Ni2ZrAl (space group Fm-3m), r2SCAN structure / HSE06 + Boltzmann transport with a constant mean free path (remark: not checked against measurements; the lattice has imaginary phonons at 295 K in one or more functionals) / relative resistivity change in a transverse magnetic field (orbital effect, averaged over three axes, B times mean free path of 100 T nm): 1.4 % / relative resistivity change in a transverse magnetic field (orbital effect, averaged over three axes, B times mean free path of 1000 T nm): 40 % / longitudinal orbital MR (three-axis average, field × mean free path = 100 T nm): 0.90 % / longitudinal orbital MR (three-axis average, field × mean free path = 1000 T nm): 14 %
amorphous oxide with a metal composition of In:Ga:Zn = 2:1:2, O atom (bonded to 2 In and 1 Ga; to 2 In, 1 Ga and 1 Zn without the defect; 2.61 Å from the defect) at an O vacancy (charge 0; the missing O was bonded to 1 In, 1 Ga and 1 Zn; nearest metals Zn at 1.7 Å, In at 1.8 Å, Ga at 2.4 Å, Zn at 2.9 Å and In at 3.2 Å) / HSE06 on r²SCAN geometries (remark: such values missed their lab check; a learned potential made the glass) / ¹⁷O QCC (C_Q): 2.54 MHz
β-Si3N4(0001) with 6.0 NH2 and 6.0 NH per nm², etch step (*N)2(*NH)SiF + HF(g) → (*N)2SiF2···*NH2 (HF adding across the Si-N back bond (to *NH); biaxially strained by +2%), 1.56 nm² cell / rev-vdW-DF2//r²SCAN+rVV10 (remark: not checked against measurements) / initial-state adsorption energy E<sub>ad</sub> (negative for binding): -0.47 eV / E(product) − E(separated reactants): 0.15 eV / product energy relative to the separated reactants at the best site found: 0.07 eV
amorphous In-Ga oxide (In:Ga = 1:1), In atom (bonded to 4 O; 3.15 Å from the defect) at an O vacancy (charge 0; the missing O was bonded to 3 In and 1 Ga; nearest metals Ga at 1.7 Å, In at 2.0 Å, In at 2.5 Å, In at 2.7 Å and In at 3.2 Å) / LAK on r²SCAN geometries (remark: such values missed their lab check, which had only other elements; a learned potential made the glass; it may ionize in a larger cell) / QCC C_Q for In-115: 272 MHz
wurtzite-type AlN with lutetium substituted on 16.7% of the cation sites, (0001) thin film, in-plane biaxial strain +3%, one Al<sub>40</sub>Lu<sub>8</sub>N<sub>48</sub> quasirandom supercell, homogeneous ferroelectric switching along the path through the planar h-BN-like configuration / DFT (PBEsol) (remark: not checked against measurements) / energy barrier to polarisation reversal, ΔE<sub>b</sub>: 156.6 meV per formula unit / energy difference between the reversed and initial states at fixed dopant positions: 1.2 meV per formula unit / ferroelectric polarization P<sub>s</sub> along c, half of the total reversal 2P_s: 103.4 μC/cm²
bare Cu(110), etch step XeF2(g) → F (on 2 Cu) + XeF (on 2 Cu) (XeF2 breaking its Xe-F bond), 1.08 nm² cell / r²SCAN+rVV10 / zero-point contribution to the reaction energy, referenced to the separated reactants and taken to the product: -0.01 eV
non-crystalline InGaZnO<sub>4</sub> formed by cooling at 270 kelvin per picosecond, Zn atom (bonded to 4 O at 1.89 to 2.07 Å), no defects, quench #2 / HSE06 on r²SCAN geometries (remark: such values missed their lab check; a learned potential made the glass) / ⁶⁷Zn quadrupole coupling constant (C_Q): 29.2 MHz
loss of one H atom from adsorbed CH<sub>3</sub>CCH<sub>3</sub> to the Ni/Si-terminated NiSi(111) surface, leaving CH<sub>3</sub>CCH<sub>2</sub>* and H* / harmonic transition-state theory on RPBE//rev-vdW-DF2 / lg(k<sub>fwd</sub>/s⁻¹) at 200 °C: 6.4 / lg(k<sub>fwd</sub>/s⁻¹) at 300 °C: 7.7 / lg(k<sub>fwd</sub>/s⁻¹) at 400 °C: 8.6 / log10 of the reverse rate constant in s⁻¹ at 300 °C, per site at unit coverages: -1.1
Y4C5 (space group Pbam), r2SCAN structure, axes c < a < b / HSE06 hybrid DFT / areal ballistic conductance for transport normal to the (111) plane: 0.391 ×10¹⁵ S/m²
wurtzite AlN (space group P6<sub>3</sub>mc, #186), defect pair of interstitial H and interstitial H (H<sub>i</sub>–H<sub>i</sub>), ground-state structure at each charge state q / r2SCAN meta-GGA (remark: the pair may not be bound; not checked against measurements) / lowest principal value of the elastic dipole tensor for q = +2, E<sub>F</sub> = E<sub>VBM</sub> (positive = expansive): 4.1 eV / middle eigenvalue of the elastic dipole tensor, charge state +2, E<sub>F</sub> at the valence band maximum (positive for lattice expansion): 7.2 eV / largest eigenvalue of the defect force-dipole tensor at charge +2, with the Fermi level at the valence band edge (positive when the defect expands the lattice): 23.6 eV
Al(N(CH3)2)2Cp adsorbed on Al-terminated θ-CuAl2(001) / r²SCAN+rVV10//rev-vdW-DF2 (remark: the same calculation in rev-vdW-DF2 missed its lab check on binding energies) / harmonic Gibbs free energy of adsorption at 10 Pa and 200 °C: -1.13 eV / harmonic Gibbs free energy of adsorption at 10 Pa and 300 °C: -0.80 eV / harmonic Gibbs free energy of adsorption at 10 Pa and 400 °C: -0.47 eV
reaction BH<sub>3</sub>(CO)(g) + e⁻ → BH<sub>2</sub>(CO)⁺(g) + H(g) + 2e⁻ / B2GP-PLYP-D3(BJ)//ωB97X-D3(BJ) (remark: not checked against measurements) / thermochemical threshold at 0 K: 11.73 eV
gas-phase reaction RuCp(dmpd) → RuCp + dmpd, dmpd: 2,4-dimethylpentadienyl / a collision-limit estimate on ωB97M-V//PBE0-D3(BJ) (remark: not checked against measurements; unsure, as CCSD(T) disagrees) / log₁₀ of the upper-bound high-pressure-limit rate coefficient in s⁻¹ at 200 °C: -34.0 / log₁₀ of the upper-bound high-pressure-limit rate coefficient in s⁻¹ at 300 °C: -24.4 / log₁₀ of the upper-bound high-pressure-limit rate coefficient in s⁻¹ at 400 °C: -17.7
[Ag(C<sub>2</sub>O<sub>4</sub>)(H<sub>2</sub>O)<sub>2</sub>]− in water, roughly tetrahedral, singlet, ligand bound by 2 carboxyl O; ligand, in any protonation state: oxalate / B3LYP-D4/C-PCM with no outer waters / shortest Ag–ligand bond distance among the carboxyl O donors: 2.341 Å / length of the longest silver–carboxyl oxygen bond: 2.355 Å / shortest Ag–O<sub>w</sub> bond distance: 2.326 Å / longest Ag–O(aqua) distance: 2.573 Å
unsupported (101) nanosheet comprising 5 cationic layers of t-Hf<sub>0.5</sub>Zr<sub>0.5</sub>O<sub>2</sub> (P42/nmc), indexing cell: 3.6 × 3.6 × 5.2 Å, cation order: alternating Hf/Zr planes, biaxial strain: +1.5%, adsorbates: none / one-shot HSE06 on r²SCAN+rVV10 orbitals and geometries (remark: not checked against measurements) / excess energy of the equally strained parent bulk over the zero-strain bulk monoclinic polymorph (P21/c): 135.2 meV per cation
S-site B in free-standing 1T-SnS<sub>2</sub> single layer / HSE06 hybrid DFT (remark: a further charge may be stable) / q at E<sub>F</sub> = E<sub>VBM</sub> + E<sub>g</sub>/2: 1 e / maximum stable defect charge q<sub>max</sub>: 2 e / lowest thermodynamically stable charge state: -1 e
BCl3 adsorbed on a free monolayer of WS2, coverage 0.72 per nm², intact / r²SCAN+rVV10 / q<sub>ads</sub> (Bader, net): 0.00 e / shift in the local vacuum level above the surface upon adsorption: -0.03 eV
periodic bulk crystal of NiCl<sub>2</sub> (space group R-3m), etch reaction NiCl2(s) + 2 HCOOH(g) → Ni(HCOO)2(g) + 2 HCl(g) / RPBE//r²SCAN+rVV10 (remark: only r2SCAN+rVV10 has a lab check's verdict; another spin state is close in energy) / overall ΔE per removed atom: 1.70 eV
face-centred cubic rhodium (111) with a thin melt-quenched Al<sub>2</sub>O<sub>3</sub> cap layer, layer areal density 50 atoms/nm², average of 2 samples, 100 Å² in-plane cell / LAK + Boltzmann transport (remark: the same calculation in r2SCAN missed its lab check; a learned potential made the layer) / drift-momentum loss fraction 1 − p on electron scattering (specular = 0): 0.845 / slope of film resistivity versus inverse thickness per surface, thick-film limit: 4.37 μΩ cm nm
gaseous trimethyl(trimethylphosphine)gold (AuMe3(PMe3)), P atom (bonded to 3 C and Au), single molecule in vacuum / r²SCAN on r²SCAN+rVV10 geometries / net Bader charge of the phosphorus atom in the ground state: 1.85 e / Bader charge on P in the core-hole state, including the charge of the hole: 0.45 e
HfO<sub>2</sub> with the monoclinic P21/c structure and 25% cationic substitution by Zr, fully relaxed, single Hf<sub>24</sub>Zr<sub>8</sub>O<sub>64</sub> SQS / HSE06 on r²SCAN+rVV10 geometries (remark: not checked against measurements) / energy relative to the polar orthorhombic Pca2_1 phase: -67.5 meV per formula unit
gas-phase dissociative attachment (e + TiCl<sub>4</sub>(NH<sub>3</sub>) → NH<sub>3</sub> + TiCl<sub>4</sub>⁻) / r²SCAN-D4//ωB97X-D3(BJ) (remark: not checked against measurements) / thermochemical threshold at 0 K: -1.80 eV
amorphous oxide with a metal composition of In:Ga:Zn = 3:1:2, 12 O atoms (those within 4 Å of the defect) at an O vacancy (charge +2; the missing O was bonded to 2 In and 1 Ga; nearest metals In at 2.2 Å, In at 2.5 Å, Ga at 3.0 Å, Ga at 3.1 Å and In at 3.3 Å) / r2SCAN meta-GGA (remark: not checked against measurements; a learned potential made the glass; includes a lasting rearrangement of the glass; without the cell's charged background, about 0.2 eV higher per unit of positive charge) / average initial-state O 1s BE shift vs. the same atoms in the defect-free cell: -0.03 eV
SiC (space group F-43m, #216), nitrogen replacing carbon at the silicon core of the Lomer edge dislocation, Burgers vector 1/2⟨110⟩, line along ⟨110⟩, glide plane (001), core structure: 5/7 ring, one defect per 12.3 Å of line / r2SCAN meta-GGA (remark: this method missed its lab check in Si; the crystal between the cell's cores is strongly sheared) / E<sub>b</sub> to the dislocation (E<sub>b</sub> > 0 attractive), E<sub>F</sub> − E<sub>VBM</sub> = 0.34 eV: 0.62 eV / E<sub>b</sub> to the dislocation (E<sub>b</sub> > 0 attractive), E<sub>F</sub> − E<sub>VBM</sub> = 1.66 eV: 0.62 eV